DFT results

adsorbate-free Ir(111), Cl atom (bonded to W, and to Ir of the surface; Cl-W 2.40 Å, Cl-surface Ir 2.40 Å; one of 2 alike) of intact adsorbed WCl5, surface coverage 0.98 nm⁻² by r²SCAN ΔSCF on r²SCAN+rVV10 geometries (remark: its lab check passed, but had no case like this) → BE(Cl 2p3/2) relative to the Fermi edge with single-line experimental calibration 198.47 eV
TiC in Fm-3m, Rh migration by the vacancy mechanism, on C's site, paired with a vacancy of C by r2SCAN meta-GGA (remark: not checked against measurements) → vacancy–solute binding energy, positive for attraction 0.48 eV